Calculated properties

## freestanding (111)-oriented Hf₀.₅Zr₀.₅O₂ thin film 6 cation layers thick, cut from the ferroelectric orthorhombic Pca2_1 phase, polar axis c, Hf and Zr in alternate planes, with 1 × (OH⁻ added on the positive face and H⁺ added on the negative face), doped with 1 Ge for Hf per 45 Å² cell, dopants in the outermost cation layer at the polarization's negative face
one-shot HSE06 on r²SCAN+rVV10 orbitals and geometries results
remark: not checked against measurements; includes a lasting rearrangement of the host
energy to incorporate germanium from rutile-structured GeO₂ while expelling monoclinic HfO₂: 0.464 eV per Ge